DFT results

trigonal VSnCdF₆ (P3̄1c, trigonal) by r²SCAN+U => V local moment 2.29 Bohr magnetons
tetragonal AlAu₆Ca (P4/mmm, tetragonal) by r2SCAN => Au–Al nearest-neighbor distance 2.60 Å, dNN(Au–Au) 2.64 Å, Ca–Au nearest-neighbor distance 3.13 Å
tetragonal AuIr₃Y₂Si₄ (P4̄m2, tetragonal) by r2SCAN => V/N 17.0 Å3/atom
monoclinic V₂CrCsO₇ (P2/c, monoclinic) by r²SCAN+U => net magnetization 0.27 μ_B/atom
monoclinic NbCrCaSrO₆ (Pc, monoclinic) by r²SCAN+U => avg. Bader vol. (Sr) 15.1 Å^3, avg. Bader vol. (Ca) 11.8 Å^3, avg. Bader vol. (Cr) 7.5 Å^3, avg. Bader vol. (Nb) 8.7 Å^3, avg. Bader vol. (O) 12.6 Å^3
tetragonal AgSc₂La (P4/mmm, tetragonal) by r2SCAN => elastic constant C11 89.9 GPa, elastic constant C12 24.5 GPa, elastic constant C13 39.2 GPa, elastic constant C33 66.7 GPa, elastic constant C44 38.1 GPa, elastic constant C66 35.1 GPa
Sr2AlH7 (C2/c) by r²SCAN shifted to the HSE06 gap => refractive index at 14° from [001] at a wavelength of 589 nm 1.99, refractive index nb at 589 nm 2.01, n(589 nm) at 11° from the a axis 2.03
orthorhombic CaMnO₅As (P2₁2₁2₁, orthorhombic) by r²SCAN+U => V/N 12.4 Å3/atom
tetragonal NbTi₂Sc (P4/mmm, tetragonal) by r2SCAN => modulus of rigidity (G) 29.4 GPa, Young modulus 79.4 GPa, lateral contraction ratio ν 0.35, volumetric mass density 5.00 g/cc, inverse volume compressibility 88.4 GPa, Ranganathan–Ostoja-Starzewski anisotropy index 0.43
rhombohedral YK₂RbI₆ (R3, rhombohedral) by r²SCAN+rVV10 => electric field gradient (EFG) Vzz at rubidium nuclei 1.23 ×10²¹ V/m², electric field gradient asymmetry η at the rubidium nucleus 0.00, magnitude of CQ(Rb) 3.97 MHz, highest nuclear quadrupole resonance frequency of rubidium 1.99 MHz, electric field gradient (EFG) Vzz at yttrium nuclei -0.34 ×10²¹ V/m², electric field gradient asymmetry η at the yttrium nucleus 0.00
monoclinic Zn₅Cu₅Ni₂ (C2/m, monoclinic) by r2SCAN => avg. Bader vol. (Ni) 11.9 Å^3, avg. Bader vol. (Cu) 12.2 Å^3, avg. Bader vol. (Zn) 11.9 Å^3
orthorhombic HgNa₂OCl₂ (Cmcm, orthorhombic) by r²SCAN+rVV10 shifted to the HSE06 gap => real part of the refractive index for E ∥ a at 589 nm 1.64, refractive index nb at 589 nm 1.73, refractive index n in the crystallographic c direction at λ = 589 nm 1.77
triclinic MgCu₆OF₁₁ (P1, triclinic) by r2SCAN => Cu–O nearest-neighbor distance 1.81 Å, Cu–F nearest-neighbor distance 1.92 Å, Mg–F nearest-neighbor distance 1.92 Å
thortveitite-type indium disilicate by r2SCAN => elastic constant C46 1.2 GPa
Sc3Sb2Te (Immm) by r²SCAN+rVV10 => computed band-gap energy (incl. SOC) 0.00 eV
hexagonal Sn₂In₃PdSr₃ (P6̄2m, hexagonal) by r2SCAN => E_f -0.67 eV/atom